Computed values

ordered Mg0.75Zn0.25Se in P-43m was studied in PET-MAD-S 1.6 (machine-learned potential), where its G_Hill equals 19.99 GPa, its isotropic Young's modulus in the Voigt–Reuss–Hill (VRH) scheme equals 53.03 GPa, its maximum zone-centre vibrational frequency of the computational cell equals 310.9 1/cm, its E_mix (ref. ZnSe and MgSe, both F-43m) equals 11.21 meV/atom, its Hill-averaged Poisson ratio equals 0.327 and its polycrystalline longitudinal sound velocity equals 4.573 km s⁻¹. A nitrogen-on-carbon substitution in Cr2GaC MAX phase (25% N doping) was studied in WC, where its mean density of states in a window of roughly ±0.4 eV centred on EF equals 0.977 states/eV per atom. Within DFT-PBEsol, the (100) facet of gamma''-NbNi3 (3.6 Å slab) is found to have an E_surf of 2.89 J/m2. The (100) facet of LaCuCoGe2 in I-4m2 (4.1 Å slab) was studied in DFT-PBEsol, where its net magnetic moment μ equals 0.00 Bohr magnetons per atom.